indium aluminum oxide InAlO3 [R-3] by DFT-r2SCAN → mean vibrational wavenumber of the In sublattice 180 1/cm, mean vibrational wavenumber of the Al sublattice 403 1/cm, mean vibrational wavenumber of the O sublattice 479 1/cm
Ba2SrCaO4 [P2/m] by DFT-r2SCAN → mean vibrational wavenumber of the Ba sublattice 101 1/cm, mean vibrational wavenumber of the Sr sublattice 142 1/cm, mean vibrational wavenumber of the Ca sublattice 180 1/cm, mean vibrational wavenumber of the O sublattice 266 1/cm
neptunium selenide Np2Se5 [P42/nmc] by DFT-r2SCAN → mean vibrational wavenumber of the Np sublattice 77 1/cm, mean vibrational wavenumber of the Se sublattice 130 1/cm
barium calcium selenide Ba4CaSe5 [R-3m] by r2SCAN+rVV10 → mean vibrational wavenumber of the Ba sublattice 90 1/cm, mean vibrational wavenumber of the Ca sublattice 149 1/cm, mean vibrational wavenumber of the Se sublattice 113 1/cm
Sr4HfZr3O12 [P-1] by DFT-r2SCAN → mean vibrational wavenumber of the Sr sublattice 129 1/cm, mean vibrational wavenumber of the Hf sublattice 164 1/cm, mean vibrational wavenumber of the Zr sublattice 234 1/cm, mean vibrational wavenumber of the O sublattice 385 1/cm
lanthanum yttrium gallium oxide LaYGa2O6 [Pmc21] by DFT-r2SCAN → mean vibrational wavenumber of the La sublattice 142 1/cm, mean vibrational wavenumber of the Y sublattice 175 1/cm, mean vibrational wavenumber of the Ga sublattice 237 1/cm, mean vibrational wavenumber of the O sublattice 415 1/cm
Al4CON2 [I-42m] by DFT-r2SCAN → mean vibrational wavenumber of the Al sublattice 412 1/cm, mean vibrational wavenumber of the C sublattice 719 1/cm, mean vibrational wavenumber of the O sublattice 449 1/cm, mean vibrational wavenumber of the N sublattice 609 1/cm
La2Cu(SeO3)4 [P21/c] by DFT-r2SCAN → mean vibrational wavenumber of the La sublattice 127 1/cm, mean vibrational wavenumber of the Cu sublattice 214 1/cm, mean vibrational wavenumber of the Se sublattice 254 1/cm, mean vibrational wavenumber of the O sublattice 421 1/cm